Calculated properties

When a neutral thallium monovacancy (8-fold site) in Pd3Tl2Se2 [#166] (28 atoms per supercell) is calculated with r2SCAN+SOC, the near-Fermi-level density of states (DOS, window half-width ≈ 0.4 eV) is 0.507 states/eV per atom. We ran HSEsol on the (100) surface of Cs2TeCl4Br2 [I4/mmm] (3.8 Å film) (remark: doubtful: it includes the strain energy of another functional's geometry) and found that its surface energy is 0.10 J/m2.